Calculated properties

Calculations on Ti2SO (space group Imm2) with SevenNet-0+D3(BJ) (machine-learned potential) yield a volume per atom of 12.2 Å³ per atom.

With HSEsol, we obtain for the (010) surface of brookite (TiO2) (4.6 Å film) a calculated band-gap energy of 4.89 eV. Measurements on bulk TiO2 (brookite, Pbca) find a band gap of 3.0 eV.

Calculations on a nanosheet of ordered GaSe0.5S0.5 with WC yield an electron affinity χ of 3.94 eV.

With DFT (PBE), we obtain for the (100) surface of ZrHfSrBaO6 (space group I-4) (11.7 Å film) an electron affinity χ of 2.11 eV.